Compound  Space group  Theory  Result
monoclinic BiAu6CuBa2  C2/m, monoclinic  DFT (r2SCAN)  nearest-neighbour Cu–Au distance 2.56 Å; nearest-neighbour Au–Bi distance 2.95 Å; nearest-neighbour Ba–Au distance 3.34 Å
tetragonal TlNa2SbS4  P-421c, tetragonal  r2SCAN+rVV10  nearest-neighbour Sb–S distance 2.35 Å; nearest-neighbour Na–S distance 2.86 Å; nearest-neighbour Tl–S distance 3.28 Å
linarite (PbCuSO6H2)  -  r2SCAN+U+rVV10  nearest-neighbour H–O distance 0.97 Å; nearest-neighbour S–O distance 1.47 Å; nearest-neighbour Cu–O distance 1.92 Å; nearest-neighbour Pb–O distance 2.35 Å
Fr5NaBr6  C2/m  r2SCAN+rVV10  nearest-neighbour Na–Br distance 3.13 Å; nearest-neighbour Fr–Br distance 3.59 Å
tetragonal Rh2YCa  P4/mmm, tetragonal  DFT (r2SCAN)  nearest-neighbour Ca–Rh distance 2.94 Å; nearest-neighbour Y–Rh distance 2.94 Å
K2CeS3  C2/m  r2SCAN+rVV10  nearest-neighbour Ce–S distance 2.75 Å; nearest-neighbour K–S distance 3.03 Å
tetragonal NiZrGeAs  P4/nmm, tetragonal  DFT (r2SCAN)  nearest-neighbour Ni–As distance 2.38 Å; NN Ge–Ge separation 2.63 Å; nearest-neighbour Zr–As distance 2.79 Å
CaLa3In12  P4/mmm  DFT (r2SCAN)  nearest-neighbour Ca–In distance 3.30 Å; NN In–In separation 3.30 Å; nearest-neighbour La–In distance 3.36 Å
K2MgPu2Se6  C2/m  r2SCAN+rVV10  nearest-neighbour Mg–Se distance 2.78 Å; nearest-neighbour Pu–Se distance 2.82 Å; nearest-neighbour K–Se distance 3.28 Å
monoclinic Hf2LiK3S6  C2/m, monoclinic  DFT (r2SCAN)  nearest-neighbour Hf–S distance 2.57 Å; nearest-neighbour Li–S distance 2.71 Å; nearest-neighbour K–S distance 3.06 Å
TiTaMoCo  P4mm  DFT (r2SCAN)  nearest-neighbour Ta–Co distance 2.68 Å; nearest-neighbour Ti–Co distance 2.69 Å; nearest-neighbour Ti–Mo distance 2.70 Å
CoNi5  P4/mmm  DFT (r2SCAN)  NN Co–Co separation 2.45 Å; NN Ni–Ni separation 2.45 Å